Computed values

At the r²SCAN level, Sr2MnSi2O7 in P-42_1m shows a net spin moment of 0.00 Bohr magnetons per atom.
At the r²SCAN level, Li8Fe4O11 in P1 shows a largest site-resolved magnetic moment of 3.81 Bohr magnetons, a μ_0M_s of 0.00 T and a min(E_non-FM) − EFM of -47 meV per magnetic atom.
According to a hydrogen-like model (on r²SCAN's band mass), Zn on Al's site in Cu2InAlSeS3 in P1 (remark: a hydrogen-like estimate) has an acceptor CTL w.r.t. VBM of 0.11 eV and an energy separation between the deepest defect level and the nearest band edge of 0.11 eV.
At the the study of adsorption in HSE06 (starting from r²SCAN's structures) level, the (001) facet of parkerite-type Rh3Bi2S2 shows a ΔE_H* (HSE06) of 0.27 eV, an energy of adsorption of CO from the Heyd–Scuseria–Ernzerhof (HSE06) functional of -0.746 eV and a HSE06 adsorption energy difference E_ads(H) − E_ads(CO) of 1.02 eV.
According to the study of doping limits (r²SCAN, against HSE06's band edges), BaLaCuTe3 in Pnma has an n-type Fermi-level limit below EC of 0.25 eV and a p-type doping limit relative to the valence band maximum of 0.09 eV.
At the PBEsol level, Y3GaN in Pm-3m shows an elastic shear modulus of 71 GPa and an elastic modulus of 171 GPa.
According to r²SCAN, BaCu2Te2 in Pnma has an incompressibility of 52 GPa.
According to r²SCAN+rVV10, Sb2TeSe2 in R-3m (no spin) has a computed energy gap of 0.40 eV.
According to HSE06, Ba7MgW8N24 in P1 has a net spin moment of 0.00 Bohr magnetons per atom.
According to r²SCAN, Ni2MnGa in I4/mmm has an elastic shear modulus of 69 GPa and an elastic modulus of 183 GPa.
At the r²SCAN level, Tb2Cd7 in P-3m1 shows a ΔHf of -0.26 eV/atom.
At the r²SCAN level, the (112) facet of CaCu9Si2 in I4_1/amd shows an E_surf of 1.52 J/m^2.
At the the study of a defect in HSE06 (with r²SCAN+rVV10's lattice and size correction) level, Co_i in Sb8Se9S3 in P-1 shows an acceptor transition level of the defect above the valence band maximum (HSE06) of 1.53 eV.
At the r²SCAN level, the (112) surface of Ca7MgTi8O24 in I-4m2 shows an E_surf of 1.45 J/m^2.
At the r²SCAN level, the (110) surface of MoPt2 in Immm shows an E_surf of 2.14 J/m^2.
At the r²SCAN+rVV10 level, Tl2Cu2Hf3Se8 in C2/m shows an elastic shear modulus of 25 GPa and an elastic modulus of 61 GPa.